1. amorphous Hf2Si2O5N2, reaction Si-N + HBr → Si-Br + H-N of one molecule with one Si-N bond, at one 1.78 Å bond picked for a low transition state, with the attacked Si bonded to 2 O and 2 N, and the leaving N to 1 Si and 3 Hf at angles of 98°, 112° and 136° to the bond: PBE0-D3(BJ) on r²SCAN+rVV10 geometries (remark: barely checked against measurements; a learned potential made the glass; other bonds change too; probably about 0.2 eV too low, to judge by coupled cluster on molecules; the search is unsure in glasses with a metal; the highest of 2 saddles; a higher saddle may lie on the way) transition-state energy (relative to the free gas and the empty glass) 1.87 eV
2. BPSG oxide with atomic ratios B/Si = 3/14 and P/Si = 2/14 (simulation cell Si$_{28}$B$_6$P$_4$O$_{75}$), reaction P=O + H2 → P(H)-OH of one molecule with one P=O bond, mean over 3 typical bonds: rev-vdW-DF2 on r²SCAN+rVV10 geometries (remark: barely checked against measurements; the glass is a bond-switching model; probably about 0.2 eV too low, to judge by coupled cluster on molecules) transition-state energy (relative to the free gas and the empty glass) 2.11 eV, activation barrier (from the molecule's lowest state beside the bond) 2.05 eV